initially bare rutile TiO2(110), after adsorbing 1.7 HCl per nm² (1.15 nm² cell) was studied in r²SCAN+rVV10 (remark: from a provisional projection; sensitive to the slab's thickness), where its mean ICOHP of the intact back bonds to Ti before the modification (surface O bonded to 1 H of the added atoms) equals -6.06 eV and its mean ICOHP of the intact back bonds to Ti after the modification (surface O bonded to 1 H of the added atoms) equals -3.70 eV.